Simulation summary

[r2SCAN meta-GGA] SrAg4Sb2 (space group R-3m): mass density = 7.68 g/cm³, ΔE vs. competing phases = 14 meV/atom, crystal binding energy relative to isolated atoms = 2.99 eV/atom, total DOS at the Fermi energy = 0.12 per eV per atom
[DD-r²SCANH with spin-orbit coupling] cubic RbCaAlF6 (space group F-43m): smallest vertical gap relative to the band gap E_g, both from DD-r2SCANH = 0.00 eV